L12 Co3Ti (Pm-3m) / DFT (r2SCAN) / lightness in the CIE L*a*b* color space 85 / color coordinate a* -3 / yellowness (b*) 3 / C* value in CIELAB color space 4
AgAl2Ga2Y (P-3m1) / DFT (r2SCAN) / lightness in the CIE L*a*b* color space 82 / color coordinate a* -1 / yellowness (b*) 2 / C* value in CIELAB color space 2
Au4NbZn (P4/mmm) / DFT (r2SCAN) / lightness in the CIE L*a*b* color space 79 / color coordinate a* 2 / yellowness (b*) 2 / C* value in CIELAB color space 3
In5La2Sn (Pbam) / DFT (r2SCAN) / lightness in the CIE L*a*b* color space 88 / color coordinate a* -1 / yellowness (b*) 4 / C* value in CIELAB color space 4
HfPt6Sn (P4/mmm) / DFT (r2SCAN) / lightness in the CIE L*a*b* color space 79 / color coordinate a* 3 / yellowness (b*) -5 / C* value in CIELAB color space 6
Al5AuRu4 (P4/mmm) / DFT (r2SCAN) / lightness in the CIE L*a*b* color space 70 / color coordinate a* -3 / yellowness (b*) -1 / C* value in CIELAB color space 3
AlTa2V3 (R-3m) / DFT (r2SCAN) / lightness in the CIE L*a*b* color space 81 / color coordinate a* 0.00 / yellowness (b*) 4 / C* value in CIELAB color space 4
Cu2RhTa (I-4m2) / DFT (r2SCAN) / lightness in the CIE L*a*b* color space 78 / color coordinate a* -1 / yellowness (b*) 1 / C* value in CIELAB color space 2
Al3Sc4Si (Pmm2) / DFT (r2SCAN) / lightness in the CIE L*a*b* color space 73 / color coordinate a* 1 / yellowness (b*) 1 / C* value in CIELAB color space 1
Au3Sc (I4/mmm) / DFT (r2SCAN) / lightness in the CIE L*a*b* color space 72 / color coordinate a* 6 / yellowness (b*) 2 / C* value in CIELAB color space 6
NiSbZr (Pnma) / DFT (r2SCAN) / lightness in the CIE L*a*b* color space 75 / color coordinate a* 0.00 / yellowness (b*) 3 / C* value in CIELAB color space 3
CaCu2Ga2Sc (P-3m1) / DFT (r2SCAN) / lightness in the CIE L*a*b* color space 76 / color coordinate a* 1 / yellowness (b*) 6 / C* value in CIELAB color space 6
Hf2Se3 (C2/m) / DFT (r2SCAN) / lightness in the CIE L*a*b* color space 57 / color coordinate a* 12 / yellowness (b*) 4 / C* value in CIELAB color space 13
Ge2PtTm (Immm) / DFT (r2SCAN) / lightness in the CIE L*a*b* color space 75 / color coordinate a* 0.00 / yellowness (b*) 0.00 / C* value in CIELAB color space 0.00
AgAu3Zn (P-1) / DFT (r2SCAN) / lightness in the CIE L*a*b* color space 92 / color coordinate a* -2 / yellowness (b*) 20 / C* value in CIELAB color space 20
Sc2MgIn5 (Pbam) / DFT (r2SCAN) / lightness in the CIE L*a*b* color space 86 / color coordinate a* 1 / yellowness (b*) 7 / C* value in CIELAB color space 7
CsCl-type AgCd / DFT (r2SCAN) / lightness in the CIE L*a*b* color space 81 / color coordinate a* 0.00 / yellowness (b*) -5 / C* value in CIELAB color space 5
Al9Pd2Y3 (Immm) / DFT (r2SCAN) / lightness in the CIE L*a*b* color space 81 / color coordinate a* -1 / yellowness (b*) 2 / C* value in CIELAB color space 2
Ag6BaIn4 (P-6) / DFT (r2SCAN) / lightness in the CIE L*a*b* color space 83 / color coordinate a* 7 / yellowness (b*) -1 / C* value in CIELAB color space 7
Al2NiSi2 (Immm) / DFT (r2SCAN) / lightness in the CIE L*a*b* color space 78 / color coordinate a* 0.00 / yellowness (b*) -2 / C* value in CIELAB color space 2
Cu2Au5Zn5 (C2/m) / DFT (r2SCAN) / lightness in the CIE L*a*b* color space 87 / color coordinate a* 3 / yellowness (b*) 9 / C* value in CIELAB color space 10
Ga3La3Ni2 (P-62m) / DFT (r2SCAN) / lightness in the CIE L*a*b* color space 80 / color coordinate a* 7 / yellowness (b*) 1 / C* value in CIELAB color space 7
Mg6AlSn (Amm2) / DFT (r2SCAN) / lightness in the CIE L*a*b* color space 94 / color coordinate a* 0.00 / yellowness (b*) 0.00 / C* value in CIELAB color space 0.00
delta′-NbN (P63/mmc) / DFT (r2SCAN) / lightness in the CIE L*a*b* color space 73 / color coordinate a* 2 / yellowness (b*) -4 / C* value in CIELAB color space 4